First-principles data

[r2SCAN+rVV10] tungsten (110) surface with an ordered (2×1) oxygen adlayer in three-fold hollows at half-monolayer coverage, reaction Hf(NMe2)4 → Hf(NMe2)3* + NMe2* (Hf(NMe2)4 = tetrakis(dimethylamido)hafnium), 1.13 nm² cell (remark: not checked against measurements): energy of the adsorbed products relative to the separated reactants = -3.28 eV
[r2SCAN+rVV10//rev-vdW-DF2] cyclo[C(CHCH)CHCHCHCH]* + * → cyclo[C(CHC)CHCHCHCH]* + H* over Ru(0001) (remark: not checked against measurements): ΔrE for separately adsorbed species = -0.29 eV